Simulation summary

With DFT-PBEsol, we obtain for V8Cr3W [No. 12] a K0 of 224 GPa. Calculations on BeMg3SeS3 [No. 8] with PET-OMat-S (machine-learned potential) yield a K0 of 57 GPa. With PET-OMat-S (machine-learned potential), we obtain for Ni5PtCo2 [No. 139] a K0 of 190 GPa. Calculations on Ge4S2SeTe [Cm] with DFT-PBEsol yield a K0 of 47 GPa. Calculations on Cu2Al2SeS3 [C2] with MACE-MPA-0 (machine-learned potential) yield a K0 of 74 GPa. With DFT-PBEsol, we obtain for BaNiPF [No. 129] a K0 of 77 GPa. Calculations on NbAl [Cmmm] with DFT (r2SCAN) yield a K0 of 154 GPa. Calculations on SbAsSSe2 [C2/m] with PET-OMat-S+D3(BJ) (machine-learned potential) yield a K0 of 37 GPa. Calculations on Zn2SnTe4 [No. 82] with DFT (LDA) yield a K0 of 37 GPa. With DFT-PBEsol, we obtain for Rb2Cd2SnTe4 [No. 12] a K0 of 21 GPa. Calculations on PdAu2Sn4 [R-3m] with DFT-PBEsol yield a K0 of 89 GPa. Calculations on Mg3AuCu2 [P-3m1] with DFT-PBEsol yield a K0 of 82 GPa. With PET-OMAD-S (machine-learned potential), we obtain for Pb2SbI [R-3m] a K0 of 33 GPa. With PET-MAD-S 1.6 (machine-learned potential), we obtain for Ta6CN5 [P-31m] a K0 of 268 GPa. With PET-OMAD-S (machine-learned potential), we obtain for SrTaNO2 [No. 108] a K0 of 147 GPa. With DFT-PBEsol, we obtain for RbVOBr3Cl [No. 1] a K0 of 8 GPa. With PET-OMAD-S (machine-learned potential), we obtain for AgAlO2 [No. 122] a K0 of 124 GPa. Calculations on TaPtCu4 [F-43m] with hybrid DFT (HSE06) yield a K0 of 202 GPa. Calculations on YBiO4 [C2/c] with DFT-PBEsol yield a K0 of 136 GPa. With DFT-PBEsol, we obtain for Y2VFeO2Se4 [No. 12] a K0 of 104 GPa. With MACE-MPA-0 (machine-learned potential), we obtain for TiNiCuSi2 [No. 119] a K0 of 150 GPa. Calculations on Ni2CuIn [P4/mmm] with DFT-PBEsol yield a K0 of 166 GPa. Calculations on Sr2ZnAs2 [No. 156] with DFT-PBEsol yield a K0 of 38 GPa. With MACE-MPA-0 (machine-learned potential), we obtain for BaV2As2O11 [No. 166] a K0 of 68 GPa.